Simulation summary

monoclinic Au₂IrBa₈ (space group C2/m) / r2SCAN meta-GGA / main component Vzz of the EFG tensor at Ir -2.41 ×10²¹ V/m² / EFG asymmetry parameter η at the Ir site 0.57 / absolute value of eQV_zz/h at the iridium nucleus 47.5 MHz / highest Ir NQR frequency 25.0 MHz / main component Vzz of the EFG tensor at Au 2.96 ×10²¹ V/m² / EFG asymmetry parameter η at the Au site 0.27
orthorhombic Rh₅Fe (space group Cmmm) / r²SCAN + spin-orbit coupling / orbital contribution to the Fe magnetic moment with spins oriented along the a axis 0.058 μ_B / orbital magnetic moment of iron with spins along the b axis 0.056 μ_B
AuPSe (space group Pca21) / r²SCAN+rVV10 / main component Vzz of the EFG tensor at Au 24.1 ×10²¹ V/m² / EFG asymmetry parameter η at the Au site 0.18 / absolute value of eQV_zz/h at the gold nucleus 319 MHz / highest Au NQR frequency 160 MHz
orthorhombic In₂Ba₂O₅ (space group Ima2), hydrogen interstitial (Hᵢ), in the growth regime where the defect forms most readily / r²SCAN with HSE06 band edges / defect formation energy E^f for a mid-gap Fermi level 0.08 eV